DFT results

Rb$_{2}$NaZrOF$_{5}$ (space group I4mm)
functional: DFT-r2SCAN
mean Rb Bader volume: 24.8 Å³
mean Na Bader volume: 8.0 Å³
mean Zr Bader volume: 10.1 Å³
mean O Bader volume: 17.9 Å³
mean F Bader volume: 15.9 Å³

NaCd2AlSe4 (space group I-42m)
functional: r2SCAN+rVV10
energy separation between the two highest valence bands: 0.15 eV

MgRh$_{4}$Sn$_{3}$ (space group I4/mmm)
functional: DFT-r2SCAN
remark: metallic, and in good metals electrons carry most of the heat
bulk-to-shear modulus ratio: 3.07
longitudinal acoustic velocity: 4.76 km s⁻¹
sound velocity v$_{T}$ (shear mode): 2.27 km s⁻¹
mean acoustic wave velocity: 2.55 km s⁻¹
θ$_{Debye}$: 299 K
minimum lattice thermal conductivity κ$_{min}$: 0.80 W/(m K)

RuSnSr₄O₈ (space group P4/mmm, No. 123)
functional: DFT-r2SCAN
mean Sr Bader volume: 16.8 Å³
mean Sn Bader volume: 9.0 Å³
mean Ru Bader volume: 10.4 Å³
mean O Bader volume: 14.2 Å³

Ni$_{2}$Mo$_{3}$O$_{8}$ (space group P6$_{3}$mc)
functional: r2SCAN+U
electron eff. mass (ab plane): 29 mₑ
electron mass parallel to the c-axis: 10 mₑ

PbBOF3 (space group P21/c)
functional: r2SCAN+rVV10
energy separation between the two highest valence bands: 0.00 eV

RbSrI$_{2}$Br (space group P4/mmm)
functional: r2SCAN shifted to the HSE06 gap with spin–orbit coupling
absorption threshold for vertical transitions at α = 1 μm⁻¹: 4.54 eV
calculated absorption onset relative to the band gap: 0.27 eV
absorption threshold for vertical transitions at α = 10 μm⁻¹: 5.31 eV
direct absorption coefficient at 589 nm: 0.00 per μm
theoretical maximum power conversion efficiency of a 0.5 μm thick solar cell from direct absorption: 0.0 %

Ti$_{6}$GaSb (space group Amm2)
functional: DFT-r2SCAN
electric field gradient (EFG) V$_{zz}$ at gallium nuclei: 1.44 ×10²¹ V/m²
electric field gradient asymmetry η at the gallium nucleus: 0.74
Ga quadrupolar coupling magnitude: 5.96 MHz
highest pure quadrupole resonance frequency of gallium: 3.24 MHz
electric field gradient (EFG) V$_{zz}$ at antimony nuclei: 4.31 ×10²¹ V/m²
electric field gradient asymmetry η at the antimony nucleus: 0.12

PdGeSb (space group P2$_{1}$/c)
functional: DFT-r2SCAN
mean atoms-in-molecules (AIM) charge on Pd: -0.50 e
mean atoms-in-molecules (AIM) charge on Ge: 0.27 e
mean atoms-in-molecules (AIM) charge on Sb: 0.24 e

YVRh$_{2}$Sb$_{2}$ (space group Pmn2$_{1}$)
functional: DFT-r2SCAN
energy separation between the two highest valence bands: 0.06 eV

gallium orthotantalate (space group C2/m)
functional: DFT-r2SCAN
volume: 12 Å³ per atom

Sr$_{2}$LaNp$_{3}$N$_{8}$ (space group Cm)
functional: DFT-r2SCAN
nearest-neighbour Np–N distance: 2.07 Å
nearest-neighbour La–N distance: 2.34 Å
nearest-neighbour Sr–N distance: 2.50 Å